First-principles data

| crystal | symmetry | case | theory | remark | result |
|---|---|---|---|---|---|
| (010)-oriented Hf₂YCa₃As₆ surface | #12 | 5.9 Å thick film | HSE06 | doubtful: it includes the strain energy of another functional's geometry | surface energy γ 1.26 J/m² |
| Mg4Rh2SnGe | P-6m2 | - | AM05 | - | density of electronic states g(E) within roughly 0.2 eV on either side of the Fermi level 0.355 states/eV per atom |
| MgCd2ZnTe4 | R3m | Sb substituting for Te (next to 1 Cd and 3 Zn), 1 in 16 | vdW-DF2 | - | substitutional energy 1.30 eV |
| D0c AlPt₃ | - | gold at the platinum position (Au_Pt) (site 1 of 2), 1/24 substitution | HSE06 | - | density of electronic states g(E) within roughly 0.4 eV on either side of the Fermi level 0.387 states/eV per atom |
| Sn₂Ca₆NS | #225 | indium at the tin position (In_Sn), 1/8 substitution | r²SCAN | doubtful | substitutional energy 0.99 eV |
| rocksalt silver(I) bromide | - | neutral copper interstitial defect (Cuᵢ), Br-rich limit, 32-atom supercell | AM05 | doubtful | energy of formation 1.59 eV |
| (112̄0)-oriented hexagonal perovskite rubidium cobalt trichloride surface | - | 6.9 Å thick film | r²SCAN | - | net magnetic moment μ 0.60 μB/atom |
| Al₂CaSi₂ | #194 | neutral vacant silicon site (Va_Si), calculated in a cell of 30 atoms | HSE06 | - | density of electronic states g(E) within roughly 0.4 eV on either side of the Fermi level 0.199 states/eV per atom |